Computed values

[r2SCAN + T-matrix and Boltzmann transport] ZB InP, Te substitutional on P, charge +1, no free-carrier scattering, 1e20 defects/cm³ (remark: this method missed its lab check on dopants that give free carriers; the defect's scattering is probably a little low): thermal conductivity (lattice part, 200 K) = 35.8 W m-1 K-1, thermal conductivity (lattice part, 400 K) = 19.9 W m-1 K-1, thermal conductivity (lattice part, 600 K) = 13.6 W m-1 K-1
[PBEsol (partly with r2SCAN force constants) + T-matrix and Boltzmann transport] tetragonal rutile O₂Sn, Zn substitutional on Sn, charge -2, no free-carrier scattering, 1e20 defects/cm³, averaged over directions (remark: the same calculation in r2SCAN missed its lab check on dopants that give free carriers; the defect's scattering is probably a little low; the change in the bonds probably reaches beyond the atoms calculated): thermal conductivity (lattice part, 200 K) = 49.4 W m-1 K-1, thermal conductivity (lattice part, 400 K) = 23.8 W m-1 K-1, thermal conductivity (lattice part, 600 K) = 15.5 W m-1 K-1